DFT results

At the HSE06 on r2SCAN geometries level, an H atom (neighbours In at 1.69 Å (which has 4 O); nearest O at 2.55 and 2.58 Å) at an O vacancy holding two H (charge 0; as two H on metals; the missing O was bonded to 2 In and 2 Zn; nearest metals In at 2.0 Å, Zn at 2.2 Å, In at 2.3 Å, Zn at 2.5 Å and Zn at 3.5 Å) in amorphous InGaZnO₄ with a low mass density of 5.53 g cm⁻³ (remark: such values missed their lab check, which had only other elements; a learned potential made the glass) shows a ²H quadrupole coupling constant C_Q of 0.067 MHz and a η (EFG) of 0.03.

At the DFT (r2SCAN) level, an H atom (neighbours Ga at 1.63 Å (which has 4 O), In at 1.91 Å (5 O); nearest O at 2.32 and 2.42 Å) at interstitial H (charge -1; as H on metal; nearest metals Ga at 1.6 Å, In at 1.9 Å, Ga at 2.7 Å, Zn at 3.1 Å and Ga at 3.2 Å) in amorphous mixed oxide of indium, gallium and zinc in the atomic proportions 2:2:1 (remark: such values missed their lab check, which had only other elements; a learned potential made the glass; usually not the lowest form at this charge) shows a ²H quadrupole coupling constant C_Q of 0.086 MHz and a η (EFG) of 0.08.

At the DFT (r2SCAN) level, an H atom (neighbours Zn at 1.62 Å (which has 3 O), In at 2.13 Å (5 O), In at 2.23 Å (5 O); nearest O at 2.49 and 2.62 Å) at an O vacancy holding one H (charge +1; as H on metal; the missing O was bonded to 3 In and 1 Zn; nearest metals Zn at 1.8 Å, In at 2.1 Å, In at 2.3 Å, In at 2.6 Å and In at 3.4 Å) in amorphous InZnO_x (In/Zn = 2/1) (remark: such values missed their lab check, which had only other elements; a learned potential made the glass) shows a ²H quadrupole coupling constant C_Q of 0.058 MHz and a η (EFG) of 0.45.

At the LAK on r2SCAN geometries level, an H atom (neighbours Ga at 1.58 Å (which has 3 O), Ga at 1.94 Å (4 O); nearest O at 2.46 and 2.49 Å; H at 2.20 Å) at an O vacancy holding two H (charge 0; as two H on metals; the missing O was bonded to 3 Ga; nearest metals Ga at 1.9 Å, Ga at 2.0 Å, Ga at 2.4 Å, Ga at 3.3 Å and Ga at 3.4 Å) in amorphous GaZnO_x (Ga/Zn = 2/1) (remark: such values missed their lab check, which had only other elements; a learned potential made the glass) shows a ²H quadrupole coupling constant C_Q of 0.100 MHz and a η (EFG) of 0.04.

According to HSE06 on r2SCAN geometries, an H atom (of a hydroxyl; nearest O at 0.990 and 1.90 Å; its O has Zn at 2.00 Å (which has 4 O), Zn at 2.12 Å (5 O), Zn at 2.19 Å (5 O)) at interstitial H (charge +1; as a hydroxyl; nearest metals Zn at 2.4 Å, Zn at 2.5 Å, Zn at 2.6 Å, Zn at 2.8 Å and Zn at 2.9 Å) in amorphous In-Ga-Zn oxide (In:Ga:Zn = 1:3:6) (remark: such values missed their lab check, which had only other elements; a learned potential made the glass; includes a lasting rearrangement of the glass) has a ²H quadrupole coupling constant C_Q of 0.224 MHz and a η (EFG) of 0.02.

At the LAK on r2SCAN geometries level, an H atom (of a hydroxyl; nearest O at 1.022 and 1.54 Å; its O has Ga at 1.95 Å (which has 3 O), Zn at 2.26 Å (4 O), In at 2.35 Å (5 O)) at interstitial H (charge -1; as a hydroxyl; nearest metals Zn at 2.3 Å, Ga at 2.3 Å, Zn at 2.6 Å, Zn at 2.7 Å and In at 2.7 Å) in amorphous mixed oxide of indium, gallium and zinc in the atomic proportions 4:2:3 (remark: such values missed their lab check, which had only other elements; a learned potential made the glass; metals trap two of the electrons, and in HSE06 such forms are almost never as stable as charge +1) shows a ²H quadrupole coupling constant C_Q of 0.143 MHz and a η (EFG) of 0.04.

At the LAK on r2SCAN geometries level, an H atom (neighbours In at 1.76 Å (which has 4 O), In at 2.13 Å (5 O); nearest O at 2.84 and 2.86 Å) at interstitial H (charge -1; as H on metal; nearest metals In at 1.8 Å, In at 2.1 Å, Ga at 2.9 Å, In at 3.6 Å and In at 3.7 Å) in amorphous In-Ga-Zn oxide (In:Ga:Zn = 10:1:1) (remark: such values missed their lab check, which had only other elements; a learned potential made the glass; usually not the lowest form at this charge) shows a ²H quadrupole coupling constant C_Q of 0.058 MHz and a η (EFG) of 0.35.

At the DFT (r2SCAN) level, an H atom (of a hydroxyl; nearest O at 0.969 and 2.40 Å; its O has Zn at 2.08 Å (which has 5 O), Zn at 2.10 Å (4 O), In at 2.35 Å (3 O)) at interstitial H (charge -1; as a hydroxyl; nearest metals Zn at 2.3 Å, Zn at 2.5 Å, Zn at 2.6 Å, In at 2.9 Å and Zn at 2.9 Å) in amorphous mixed oxide of indium, gallium and zinc in the atomic proportions 1:1:2 (remark: such values missed their lab check, which had only other elements; a learned potential made the glass; it may ionize in a larger cell; metals trap two of the electrons, and in HSE06 such forms are almost never as stable as charge +1; includes a lasting rearrangement of the glass) shows a ²H quadrupole coupling constant C_Q of 0.294 MHz and a η (EFG) of 0.03.

According to HSE06 on r2SCAN geometries, an H atom (of a hydroxyl; nearest O at 1.007 and 1.65 Å; its O has Ga at 1.88 Å (which has 4 O), In at 2.14 Å (5 O)) at interstitial H (charge +1; as a hydroxyl; nearest metals Ga at 2.4 Å, In at 2.7 Å, In at 2.7 Å, Ga at 3.0 Å and Zn at 3.3 Å) in amorphous mixed oxide of indium, gallium and zinc in the atomic proportions 1:3:2 (remark: such values missed their lab check, which had only other elements; a learned potential made the glass) has a ²H quadrupole coupling constant C_Q of 0.176 MHz and a η (EFG) of 0.08.

According to HSE06 on r2SCAN geometries, an H atom (of a hydroxyl; nearest O at 0.968 and 2.34 Å; its O has Zn at 1.98 Å (which has 4 O), Zn at 2.04 Å (4 O); H at 1.86 Å) at an O vacancy holding two H (charge +2; as one H on metal and a hydroxyl; the missing O was bonded to 2 Ga and 1 Zn; nearest metals Ga at 1.4 Å, Zn at 1.9 Å, Ga at 2.3 Å, Zn at 3.6 Å and Zn at 3.6 Å) in amorphous GaZnO_x (Ga/Zn = 1/5) (remark: such values missed their lab check, which had only other elements; a learned potential made the glass; includes a lasting rearrangement of the glass) has a ²H quadrupole coupling constant C_Q of 0.294 MHz and a η (EFG) of 0.03.

At the DFT (r2SCAN) level, an H atom (of a hydroxyl; nearest O at 0.980 and 2.09 Å; its O has Ga at 1.89 Å (which has 4 O), In at 2.30 Å (6 O), In at 2.46 Å (5 O)) at interstitial H (charge -1; as a hydroxyl; nearest metals Ga at 2.4 Å, In at 2.6 Å, In at 2.7 Å, Ga at 2.8 Å and Ga at 2.9 Å) in amorphous InGaO_x (In/Ga = 1/1) (remark: such values missed their lab check, which had only other elements; a learned potential made the glass; the structure isn't a minimum in HSE06; metals trap two of the electrons, and in HSE06 such forms are almost never as stable as charge +1; includes a lasting rearrangement of the glass) shows a ²H quadrupole coupling constant C_Q of 0.254 MHz and a η (EFG) of 0.06.

According to DFT (r2SCAN), an H atom (neighbours Ga at 1.62 Å (which has 3 O), Zn at 1.88 Å (3 O); nearest O at 2.71 and 2.88 Å) at an O vacancy holding one H (charge -1; as H on metal; the missing O was bonded to 1 In, 1 Ga and 1 Zn; nearest metals Ga at 1.8 Å, Zn at 2.1 Å, In at 2.7 Å, In at 3.0 Å and Zn at 3.0 Å) in amorphous mixed oxide of indium, gallium and zinc in the atomic proportions 5:1:6 (remark: such values missed their lab check, which had only other elements; a learned potential made the glass; it may ionize in a larger cell; metals trap two of the electrons, and in HSE06 such forms are almost never as stable as charge +1; includes a lasting rearrangement of the glass) has a ²H quadrupole coupling constant C_Q of 0.067 MHz and a η (EFG) of 0.28.

According to HSE06 on r2SCAN geometries, an H atom (neighbours Ga at 1.67 Å (which has 4 O), Ga at 1.70 Å (4 O); nearest O at 2.23 and 2.38 Å) at an O vacancy holding one H (charge -1; as H on metal; the missing O was bonded to 2 In and 2 Ga; nearest metals Ga at 2.0 Å, In at 2.1 Å, In at 2.2 Å, Ga at 2.2 Å and In at 3.5 Å) in amorphous mixed oxide of indium, gallium and zinc in the atomic proportions 3:2:1 (remark: such values missed their lab check, which had only other elements; a learned potential made the glass; metals trap two of the electrons, and in HSE06 such forms are almost never as stable as charge +1) has a ²H quadrupole coupling constant C_Q of 0.062 MHz and a η (EFG) of 0.73.

According to DFT (r2SCAN), an H atom (of a hydroxyl; nearest O at 0.969 and 2.45 Å; its O has Zn at 2.25 Å (which has 5 O), In at 2.33 Å (6 O), In at 2.48 Å (5 O)) at interstitial H (charge +1; as a hydroxyl; nearest metals Zn at 2.6 Å, In at 2.8 Å, Zn at 2.8 Å, In at 2.9 Å and Ga at 3.0 Å) in amorphous In-Ga-Zn oxide (In:Ga:Zn = 5:1:3) (remark: such values missed their lab check, which had only other elements; a learned potential made the glass; includes a lasting rearrangement of the glass) has a ²H quadrupole coupling constant C_Q of 0.298 MHz and a η (EFG) of 0.02.

According to LAK on r2SCAN geometries, an H atom (of a hydroxyl; nearest O at 0.970 and 2.52 Å; its O has Ga at 1.92 Å (which has 4 O), Zn at 2.08 Å (4 O), Zn at 2.22 Å (5 O)) at interstitial H (charge +1; as a hydroxyl; nearest metals Ga at 2.4 Å, Zn at 2.5 Å, Zn at 2.6 Å, Ga at 2.8 Å and Zn at 3.1 Å) in amorphous GaZnO_x (Ga/Zn = 1/2) (remark: such values missed their lab check, which had only other elements; a learned potential made the glass) has a ²H quadrupole coupling constant C_Q of 0.289 MHz and a η (EFG) of 0.03.

According to LAK on r2SCAN geometries, an H atom (neighbours Zn at 1.70 Å (which has 3 O), Ga at 1.99 Å (2 O), In at 2.14 Å (5 O); nearest O at 2.69 and 2.88 Å) at an O vacancy holding one H (charge -1; as H on metal; the missing O was bonded to 1 In, 1 Ga and 1 Zn; nearest metals Zn at 1.9 Å, In at 2.2 Å, Ga at 2.4 Å, Ga at 3.0 Å and Ga at 3.4 Å) in amorphous In-Ga-Zn oxide (In:Ga:Zn = 2:1:1) (remark: such values missed their lab check, which had only other elements; a learned potential made the glass; metals trap two of the electrons, and in HSE06 such forms are almost never as stable as charge +1; includes a lasting rearrangement of the glass) has a ²H quadrupole coupling constant C_Q of 0.038 MHz and a η (EFG) of 0.80.